{"formula": "Al1 Nb1 O3", "sg": "P-6m2", "xc": "r²SCAN", "net magnetization [Bohr magnetons per atom]": 0.00}
{"formula": "Ga1 Ge1 H1 Sr1", "sg": "P3m1", "xc": "PBE", "net magnetization [Bohr magnetons per atom]": 0.00}
{"formula": "P1 S1 Tm1", "sg": "Pnma", "xc": "r²SCAN", "remark": "4f moments left out", "net magnetization [Bohr magnetons per atom]": 0.00}
{"formula": "B1 Ga1 Mn3", "sg": "Pm-3m", "xc": "r²SCAN", "net magnetization [Bohr magnetons per atom]": 1.93}
{"formula": "S3 Sn1 Zn2", "sg": "Pnma", "xc": "r²SCAN", "net magnetization [Bohr magnetons per atom]": 0.00}
{"formula": "Mg2 Pt1 Zn1", "sg": "Fm-3m", "xc": "r²SCAN", "net magnetization [Bohr magnetons per atom]": 0.00}
{"formula": "Cu4 Th1 Y1", "sg": "Imm2", "xc": "r²SCAN", "net magnetization [Bohr magnetons per atom]": 0.00}
{"formula": "Ru2 Sb1 Te1 Zr2", "sg": "P-4m2", "xc": "r²SCAN", "net magnetization [Bohr magnetons per atom]": 0.00}
{"formula": "Ru1 Sb3 Zr5", "sg": "P63/mcm", "xc": "r²SCAN", "net magnetization [Bohr magnetons per atom]": 0.00}
{"formula": "B1 C2 La2", "sg": "I4/mmm", "xc": "PBE", "net magnetization [Bohr magnetons per atom]": 0.00}
{"formula": "Ce1 Hf3 N4", "sg": "R-3m", "xc": "r²SCAN", "net magnetization [Bohr magnetons per atom]": 0.00}
{"formula": "Cr2 H6 Y1", "sg": "Pmma", "xc": "PBEsol", "net magnetization [Bohr magnetons per atom]": 0.00}
{"formula": "AuSbTe3", "sg": "R3m", "xc": "optB86b-vdW", "net magnetization [Bohr magnetons per atom]": 0.00}
{"formula": "Li2LaSb", "sg": "Fm-3m", "xc": "PBE", "net magnetization [Bohr magnetons per atom]": 0.00}
{"formula": "Ge2 Li1 N3", "sg": "Cmc21", "xc": "HSE06", "net magnetization [Bohr magnetons per atom]": 0.00}
{"formula": "TiCrRh2", "sg": "Fm-3m", "xc": "r²SCAN", "net magnetization [Bohr magnetons per atom]": 1.02}
{"formula": "B1 H4 N1", "sg": "Amm2", "xc": "r2SCAN+rVV10", "net magnetization [Bohr magnetons per atom]": 0.00}
{"formula": "Ba1 N2 Zr1", "sg": "P4/nmm", "xc": "r²SCAN", "net magnetization [Bohr magnetons per atom]": 0.00}
{"formula": "B1 Na1 Pt3", "sg": "P6/mmm", "xc": "r²SCAN", "net magnetization [Bohr magnetons per atom]": 0.00}
{"formula": "Fe1 Si1 Zr1", "sg": "Pnma", "xc": "PBE", "net magnetization [Bohr magnetons per atom]": 0.00}
{"formula": "Ni2 P2 Th1", "sg": "I4/mmm", "xc": "r²SCAN", "net magnetization [Bohr magnetons per atom]": 0.00}
{"formula": "C2 I8 Y5", "sg": "C2/m", "xc": "r2SCAN+rVV10", "net magnetization [Bohr magnetons per atom]": 0.00}
{"formula": "F1 I1 O2", "sg": "P212121", "xc": "r2SCAN+D4", "net magnetization [Bohr magnetons per atom]": 0.00}
{"formula": "KCuTiTe3", "sg": "Cmcm", "xc": "r2SCAN+rVV10", "net magnetization [Bohr magnetons per atom]": 0.00}